Crystal & Symmetry & Case & Method & Remark & Formation energy [eV/atom] \\
\hline
NiAuMgZn & P4/mmm & 1 + 1 superlattice & DFT (PBE) & - & -0.3 \\
TiS2 & - & 2D sheet & DFT-LDA & doubtful: it includes the strain energy of another functional's geometry & -1.4 \\
antiperovskite Mn3GaC & - & - & DFT (PBEsol) & - & -0.2 \\
monoclinic SnPtS2SeTe & Pm & 2 + 2 superlattice & LAK & doubtful: it includes the strain energy of another functional's geometry & -0.3 \\
hexagonal SiMoN2 & P63/mmc & - & PW91 & doubtful: it includes the strain energy of another functional's geometry & -0.2 \\
monoclinic CsLuSeS & P21/m & 2 + 2 superlattice & DFT (PBEsol) & - & -1.8 \\
cubic Mo6IrPt & Pm-3 & 1 + 1 superlattice & DFT (PBEsol) & doubtful: it includes the strain energy of another functional's geometry & -0.1 \\
trigonal YAl2SiGe & P-3m1 & 2 + 2 superlattice & DFT (PBE) & doubtful: it includes the strain energy of another functional's geometry & -0.4 \\
trigonal Mn2CoNiSi2 & P-3m1 & 2 + 2 superlattice & RPBE & doubtful: it includes the strain energy of another functional's geometry & -0.4 \\
monoclinic SnMoNi6 & P21/m & 2 + 2 superlattice & PET-OMat-S (machine-learned potential) & - & -0.1 \\
NbW2CrP2 & P4mm & - & PET-OMat-S (machine-learned potential) & - & -0.3 \\
orthorhombic In2PBr & Pmn21 & - & DFT (PBEsol) & - & -0.3 \\
hexagonal ordered Fe2SbTe0.5Se0.5 & P-6m2 & 2 + 2 superlattice & MACE-MPA-0 (machine-learned potential) & - & 0.0 \\
hexagonal SrLaGe4 & P6/mmm & 2 + 2 superlattice & DFT-LDA & - & -0.6 \\
Ba2TaSnO6 & R-3m & 2 + 2 superlattice & DFT (PBE) & doubtful: it includes the strain energy of another functional's geometry & -2.6 \\
orthorhombic Ba2SnPbAs2I2 & Pmm2 & 1 + 1 superlattice & DFT (PBE) & - & -0.7 \\
monoclinic Mg3In3Ge2 & Pm & - & DFT (PBE) & - & 0.0 \\
PtPdGe2 & Pmc21 & - & PET-OMAD-S (machine-learned potential) & - & -0.5 \\
trigonal NbMoCr2Al2C2 & P3m1 & 2 + 2 superlattice & DFT-LDA & - & -0.3 \\
orthorhombic ordered In0.5Ga0.5Se & Pmn21 & - & r2SCAN meta-GGA & doubtful: it includes the strain energy of another functional's geometry & -0.6 \\
monoclinic ordered MoSe0.25Te1.75 & Pm & - & rev-vdW-DF2 & - & -0.3 \\
trigonal HfTiCN & P3m1 & 3 + 3 superlattice & DFT-LDA & - & -1.4 \\
Mg2CdAsP & Pmm2 & 1 + 1 superlattice & DFT (PBEsol) & - & -0.4 \\
tetragonal ordered NaAgTe0.5Se0.5 & P4mm & 1 + 1 superlattice & DFT (PBEsol) & - & -0.5 \\
hexagonal ordered W0.5Mo0.5S2 & P-6m2 & - & DFT-LDA & doubtful: it includes the strain energy of another functional's geometry & -1.1 \\
tetragonal Ru2IrCo & I4/mmm & - & DFT-LDA & doubtful: it includes the strain energy of another functional's geometry & 0.1 \\
hexagonal TiMoSi2 & P-6m2 & - & WC & - & -0.4 \\
tetragonal Hf2N & P42/mnm & - & SevenNet-l3i5 (machine-learned potential) & - & -1.3 \\
orthorhombic ordered Hg0.5Zn0.5Se0.5Te0.5 & Pmm2 & - & PET-OMat-S+D3(BJ) (machine-learned potential) & - & -0.3 \\
ScSbSe2Te & - & 2D sheet & DFT-LDA & doubtful: it includes the strain energy of another functional's geometry & -0.7 \\
rhombohedral CsLuSe2 & R-3m & - & SevenNet-l3i5 (machine-learned potential) & - & -1.7 \\
tetragonal MnNi3Al2Zn2 & P4/mmm & 4 + 4 superlattice & MACE-MPA-0 (machine-learned potential) & - & -0.4 \\